{"compound": "C7H6ClN3O4S2", "space_group": "#1", "method": "r2SCAN+D3(BJ)", "remark": "doubtful: the cell isn't fully relaxed", "hole mass (harmonic mean over directions) [m_e]": 6.018}
{"compound": "TiNiAgAl", "space_group": "#216", "method": "DFT (PBEsol)", "density of states within about 0.2 eV of the Fermi level [states/eV per atom]": 0.547, "mean Fermi velocity [10⁵ m/s]": 2.194, "shear modulus (Hill average) [GPa]": 38.07, "Young's modulus (Hill average) [GPa]": 105.0, "Poisson's ratio (Hill average)": 0.379}